| crystal | symmetry | functional | rigidity modulus [GPa] | Young's modulus (Y) [GPa] |
|---|---|---|---|---|
| TiVN2 | R-3m | DFT (PBEsol) | 198 | 493 |